Calculated properties

[HSE03] Ta2WN3 in P3: DOS within ~0.4 eV of EF = 0.325 states/eV per atom
[HSE06] orthorhombic Hf3Zr5O4 in Imm2, #44: DOS within ~0.4 eV of EF = 0.371 states/eV per atom, energy relative to the composition-weighted average of Zr2O and Hf2O in their P42/mnm forms = -1.065 meV atom⁻¹
[r2SCAN] monoclinic Ni5As2 in C2/c, #15: DOS within ~0.4 eV of EF = 0.630 states/eV per atom
[HSE06] monoclinic Nb2Te in C2/m, #12: DOS within ~0.4 eV of EF = 0.453 states/eV per atom